DFT results

Task: estimate the r2SCAN result for monoclinic TiZr$_5$N$_6$ in C2/m, no. 12.
Answer: CIELAB lightness L* 94, CIELAB red-green coordinate a* -3, b* 16 and CIELAB chroma 16